gaseous BMe2F, name: fluorodimethylborane; G0W0@ωB97X-D3(BJ)//ωB97X-D3(BJ); EB of occupied level 1 (numbered from the HOMO, degenerate levels grouped): 11.5 eV; EB of occupied level 2 (numbered from the HOMO, degenerate levels grouped): 13.8 eV; EB of occupied level 3 (numbered from the HOMO, degenerate levels grouped): 14.1 eV; EB of occupied level 4 (numbered from the HOMO, degenerate levels grouped): 14.4 eV; EB of occupied level 5 (numbered from the HOMO, degenerate levels grouped): 15.2 eV; EB of occupied level 6 (numbered from the HOMO, degenerate levels grouped): 16.2 eV
gaseous SnBr3I, name: tribromoiodotin; G0W0@ωB97X-D3(BJ)//ωB97X-D3(BJ); EB of occupied level 1 (numbered from the HOMO, degenerate levels grouped): 10.5 eV
gaseous Rh(CO)(CNMe), name: carbonyl(methyl isocyanide)rhodium; G0W0@ωB97X-D3(BJ)//ωB97X-D3(BJ) (remark: not checked against measurements); EB of occupied level 1 (numbered from the HOMO, degenerate levels grouped): 6.6 eV; EB of occupied level 2 (numbered from the HOMO, degenerate levels grouped): 7.3 eV; EB of occupied level 3 (numbered from the HOMO, degenerate levels grouped): 7.9 eV; EB of occupied level 4 (numbered from the HOMO, degenerate levels grouped): 8.1 eV; EB of occupied level 5 (numbered from the HOMO, degenerate levels grouped): 8.3 eV; EB of occupied level 6 (numbered from the HOMO, degenerate levels grouped): 8.6 eV
gaseous SnH(NMe2), name: (dimethylamido)hydridotin; G0W0@ωB97X-D3(BJ)//ωB97X-D3(BJ); EB of occupied level 1 (numbered from the HOMO, degenerate levels grouped): 8.6 eV